Computed values

With r²SCAN+rVV10, we obtain for Hf0.5Zr0.5O2 in the tetragonal P42/nmc phase with 6.25% germanium substitution on the cation sublattice (lattice-matched to the polar phase's (111) plane under +1% biaxial strain, own minimum-energy orientation, cation disorder from a single Hf15Zr15Ge2O64 SQS) (remark: not checked against measurements; the tetragonal cell is distorted, and is tetragonal only on average) a pseudocubic lattice parameter, shortest axis of 5.045 Å, an intermediate axis length of the pseudocubic unit cell of 5.094 Å and a pseudocubic long-axis length of 5.217 Å.

Calculations on Lu+Ta co-substituted Hf0.5Zr0.5O2 with the tetragonal P42/nmc structure (cation-site fractions: 3.12% Lu, 3.12% Ta) (0 GPa, Hf15Zr15LuTaO64 quasirandom supercell, single configuration) with DFT-LDA (remark: not checked against measurements) yield a pseudocubic lattice parameter, shortest axis of 5.018 Å, an intermediate axis length of the pseudocubic unit cell of 5.021 Å and a pseudocubic long-axis length of 5.110 Å.

Calculations on monoclinic Hf0.5Zr0.5O2, space group P21/c, with Ce substituted on 12.5% of the cation sublattice (lattice-matched to the polar phase's (111) plane under +2% biaxial strain, own minimum-energy orientation, cation disorder from a single Hf14Zr14Ce4O64 SQS) with r2SCAN meta-GGA (remark: not checked against measurements) yield a pseudocubic lattice parameter, shortest axis of 5.033 Å, an intermediate axis length of the pseudocubic unit cell of 5.179 Å and a pseudocubic long-axis length of 5.373 Å.

With DFT-LDA, we obtain for monoclinic HfO2, space group P21/c, with Ce substituted on 12.5% of the cation sublattice (lattice-matched to the polar phase's (001) plane under +2% biaxial strain, own minimum-energy orientation, cation disorder from a single Hf28Ce4O64 SQS) (remark: not checked against measurements) a pseudocubic lattice parameter, shortest axis of 5.131 Å, an intermediate axis length of the pseudocubic unit cell of 5.133 Å and a pseudocubic long-axis length of 5.322 Å.

Calculations on monoclinic (P21/c) HfO2 with Si on 18.8% of the cation sites (stress-free, one quasi-random Hf26Si6O64 cell) with HSE06 hybrid DFT (remark: not checked against measurements; the monoclinic phase is strongly distorted) yield a pseudocubic lattice parameter, shortest axis of 5.020 Å, an intermediate axis length of the pseudocubic unit cell of 5.056 Å and a pseudocubic long-axis length of 5.315 Å.

Calculations on m-phase ZrO2 (P21/c) containing lutetium at 6.25% and tantalum at 6.25% of all cations (0 GPa, Zr28Lu2Ta2O64 quasirandom supercell, single configuration) with r2SCAN meta-GGA (remark: not checked against measurements) yield a pseudocubic lattice parameter, shortest axis of 5.152 Å, an intermediate axis length of the pseudocubic unit cell of 5.223 Å and a pseudocubic long-axis length of 5.328 Å.

Calculations on antipolar orthorhombic Pbca ZrO2 with a calcium cation fraction of 3.12% and a compensating oxygen-vacancy concentration of 1.56% of O sites (lattice-matched to the polar phase's (111) plane under -3% biaxial strain, own minimum-energy orientation, cation disorder from a single Zr31CaO63 SQS) with r²SCAN+rVV10 (remark: not checked against measurements) yield a pseudocubic lattice parameter, shortest axis of 4.992 Å, an intermediate axis length of the pseudocubic unit cell of 5.057 Å and a pseudocubic long-axis length of 5.207 Å.

Calculations on gallium-doped Hf0.5Zr0.5O2, monoclinic P21/c polymorph, 12.5% cation-site substitution, 3.12% of O sites vacant as compensation (lattice-matched to the polar phase's (001) plane under +2% biaxial strain, own minimum-energy orientation, cation disorder from a single Hf14Zr14Ga4O62 SQS) with DFT-LDA (remark: not checked against measurements) yield a pseudocubic lattice parameter, shortest axis of 5.055 Å, an intermediate axis length of the pseudocubic unit cell of 5.074 Å and a pseudocubic long-axis length of 5.296 Å.

With DFT-LDA, we obtain for monoclinic (P21/c) ZrO2 with Si on 18.8% of the cation sites (stress-free, one quasi-random Zr26Si6O64 cell) (remark: not checked against measurements; the monoclinic phase is strongly distorted; a more distorted form of the stress-free monoclinic phase is lower) a pseudocubic lattice parameter, shortest axis of 5.007 Å, an intermediate axis length of the pseudocubic unit cell of 5.023 Å and a pseudocubic long-axis length of 5.262 Å.

Calculations on lanthanum-doped tetragonal HfO2 (space group P42/nmc) with La on 6.25% of its cation sites and compensating vacancies on 1.56% of its O sites (lattice-matched to the polar phase's (001) plane under -3% biaxial strain, own minimum-energy orientation, cation disorder from a single Hf30La2O63 SQS) with DFT-LDA (remark: not checked against measurements; the tetragonal cell is distorted, and is tetragonal only on average) yield a pseudocubic lattice parameter, shortest axis of 4.853 Å, an intermediate axis length of the pseudocubic unit cell of 5.055 Å and a pseudocubic long-axis length of 5.159 Å.

Calculations on gallium-doped ZrO2, monoclinic P21/c polymorph, 6.25% cation-site substitution, 1.56% of O sites vacant as compensation (lattice-matched to the polar phase's (001) plane under -3% biaxial strain, own minimum-energy orientation, cation disorder from a single Zr30Ga2O63 SQS) with r²SCAN+rVV10 (remark: not checked against measurements) yield a pseudocubic lattice parameter, shortest axis of 4.899 Å, an intermediate axis length of the pseudocubic unit cell of 5.103 Å and a pseudocubic long-axis length of 5.417 Å.

Calculations on ZrO2 (Pca2₁) (epitaxially strained to the (111) plane of the polar phase at -2% biaxial strain, in its own lowest-energy orientation) with DFT (PBEsol) (remark: not checked against measurements) yield a pseudocubic lattice parameter, shortest axis of 5.021 Å, an intermediate axis length of the pseudocubic unit cell of 5.034 Å and a pseudocubic long-axis length of 5.210 Å.

Calculations on polar orthorhombic (Pca21) ZrO2 with Ge on 6.25% of the cation sites (clamped to the polar phase's (001) plane at -2% biaxial strain, in its own lowest orientation, one quasi-random Zr30Ge2O64 cell) with DFT-LDA (remark: not checked against measurements) yield a pseudocubic lattice parameter, shortest axis of 4.898 Å, an intermediate axis length of the pseudocubic unit cell of 5.123 Å and a pseudocubic long-axis length of 5.237 Å.

Calculations on beryllium-doped ZrO2, monoclinic P21/c polymorph, 3.12% cation-site substitution, 1.56% of O sites vacant as compensation (lattice-matched to the polar phase's (001) plane under -2% biaxial strain, own minimum-energy orientation, cation disorder from a single Zr31BeO63 SQS) with r2SCAN meta-GGA (remark: not checked against measurements) yield a pseudocubic lattice parameter, shortest axis of 4.987 Å, an intermediate axis length of the pseudocubic unit cell of 5.180 Å and a pseudocubic long-axis length of 5.392 Å.

With DFT-LDA, we obtain for tetragonal (P42/nmc) HfO2 with Nd on 18.8% of the cation sites and compensating vacancies on 4.69% of the O sites (stress-free, one quasi-random Hf26Nd6O61 cell) (remark: not checked against measurements; the tetragonal cell is distorted, and is tetragonal only on average; nearer to cubic than to tetragonal) a pseudocubic lattice parameter, shortest axis of 5.103 Å, an intermediate axis length of the pseudocubic unit cell of 5.104 Å and a pseudocubic long-axis length of 5.110 Å.

Calculations on aluminum-doped tetragonal HfO2 (space group P42/nmc) with Al on 6.25% of its cation sites and compensating vacancies on 1.56% of its O sites (lattice-matched to the polar phase's (111) plane under +2% biaxial strain, own minimum-energy orientation, cation disorder from a single Hf30Al2O63 SQS) with DFT-LDA (remark: not checked against measurements; the tetragonal cell is distorted, and is tetragonal only on average) yield a pseudocubic lattice parameter, shortest axis of 5.022 Å, an intermediate axis length of the pseudocubic unit cell of 5.030 Å and a pseudocubic long-axis length of 5.170 Å.

Calculations on ZrO2:Al,F (antipolar Pbca, Al = 12.5% of cations, F = 6.25% of anions) (0 GPa, Zr28Al4O60F4 quasirandom supercell, single configuration) with DFT-LDA (remark: not checked against measurements) yield a pseudocubic lattice parameter, shortest axis of 4.977 Å, an intermediate axis length of the pseudocubic unit cell of 5.012 Å and a pseudocubic long-axis length of 5.185 Å.

Calculations on polar orthorhombic (Pca21) HfO2 with Mg on 3.12% of the cation sites and compensating vacancies on 1.56% of the O sites (clamped to the polar phase's (111) plane at -2% biaxial strain, in its own lowest orientation, one quasi-random Hf31MgO63 cell) with DFT (PBEsol) (remark: not checked against measurements) yield a pseudocubic lattice parameter, shortest axis of 4.988 Å, an intermediate axis length of the pseudocubic unit cell of 5.021 Å and a pseudocubic long-axis length of 5.177 Å.

With HSE06 hybrid DFT, we obtain for monoclinic (P21/c) ZrO2 where Y and Si occupy 6.25% and 3.12% of the cation sites and compensating vacancies occupy 1.56% of the O sites (0 GPa, Zr29Y2SiO63 quasirandom supercell, single configuration) (remark: not checked against measurements) a pseudocubic lattice parameter, shortest axis of 5.172 Å, an intermediate axis length of the pseudocubic unit cell of 5.188 Å and a pseudocubic long-axis length of 5.356 Å.

Calculations on antipolar orthorhombic Pbca Hf0.5Zr0.5O2 with a gadolinium cation fraction of 6.25% and a compensating oxygen-vacancy concentration of 1.56% of O sites (lattice-matched to the polar phase's (001) plane under -1% biaxial strain, own minimum-energy orientation, cation disorder from a single Hf15Zr15Gd2O63 SQS) with r²SCAN+rVV10 (remark: not checked against measurements) yield a pseudocubic lattice parameter, shortest axis of 5.007 Å, an intermediate axis length of the pseudocubic unit cell of 5.121 Å and a pseudocubic long-axis length of 5.216 Å.

Calculations on tetragonal (P42/nmc) Hf0.5Zr0.5O2 with Cr on 6.25% of the cation sites and compensating vacancies on 1.56% of the O sites (stress-free, one quasi-random Hf15Zr15Cr2O63 cell) with DFT-LDA (remark: not checked against measurements; the tetragonal cell is distorted, and is tetragonal only on average) yield a pseudocubic lattice parameter, shortest axis of 5.017 Å, an intermediate axis length of the pseudocubic unit cell of 5.033 Å and a pseudocubic long-axis length of 5.117 Å.

With DFT (PBEsol), we obtain for tetragonal (P42/nmc) Hf0.5Zr0.5O2 with Gd on 12.5% of the cation sites and compensating vacancies on 3.12% of the O sites (clamped to the polar phase's (001) plane at 0% biaxial strain, in its own lowest orientation, one quasi-random Hf14Zr14Gd4O62 cell) (remark: not checked against measurements; the tetragonal cell is distorted, and is tetragonal only on average) a pseudocubic lattice parameter, shortest axis of 5.080 Å, an intermediate axis length of the pseudocubic unit cell of 5.094 Å and a pseudocubic long-axis length of 5.257 Å.

Calculations on aluminum-doped Hf0.75Zr0.25O2, monoclinic P21/c polymorph, 12.5% cation-site substitution, 3.12% of O sites vacant as compensation (0 GPa, Hf21Zr7Al4O62 quasirandom supercell, single configuration) with r²SCAN+rVV10 (remark: not checked against measurements) yield a pseudocubic lattice parameter, shortest axis of 5.087 Å, an intermediate axis length of the pseudocubic unit cell of 5.092 Å and a pseudocubic long-axis length of 5.307 Å.

With DFT (PBEsol), we obtain for HfO2 in the tetragonal P42/nmc phase with 12.5% silicon substitution on the cation sublattice (0 GPa, Hf28Si4O64 quasirandom supercell, single configuration) (remark: not checked against measurements; the tetragonal cell is distorted, and is tetragonal only on average) a pseudocubic lattice parameter, shortest axis of 5.001 Å, an intermediate axis length of the pseudocubic unit cell of 5.029 Å and a pseudocubic long-axis length of 5.217 Å.